Simulation summary

DFT (r2SCAN) run on amorphous In-Ga-Zn oxide (In:Ga:Zn = 3:2:1), In atom (with a share of the trapped electrons; neighbours O at 2.22, 2.23, 2.27, 2.43 and 2.58 Å; nearest metal Ga at 2.88 Å; 1.66 Å from the defect) at an O vacancy (charge 0; the missing O was bonded to 1 In and 2 Ga; nearest metals In at 1.7 Å, Ga at 1.8 Å, Ga at 2.6 Å, Ga at 3.1 Å and In at 3.8 Å) (remark: not checked against measurements; a learned potential made the glass; with the core hole its sign may differ) finished: initial-state contribution to the In 1s binding energy shift from the average over In atoms in the defect-free film = 0.74 eV, change in the atom's initial-state In 1s binding energy on introducing the defect = 0.40 eV
DFT (r2SCAN) run on non-crystalline In–Ga–Zn oxide with [In]:[Ga]:[Zn] = 1:3:6, In atom (bonded to 5 O; 3.14 Å from the defect) at an O vacancy holding two H (charge +2; as one H on metal and a hydroxyl; the missing O was bonded to 3 In and 1 Zn; nearest metals In at 2.2 Å, In at 2.4 Å, Zn at 2.5 Å, In at 3.1 Å and In at 3.2 Å) (remark: not checked against measurements; a learned potential made the glass; without the cell's charged background, about 0.2 eV higher per unit of positive charge; with the core hole its sign may differ) finished: initial-state contribution to the In 1s binding energy shift from the average over In atoms in the defect-free film = -0.04 eV, change in the atom's initial-state In 1s binding energy on introducing the defect = 0.03 eV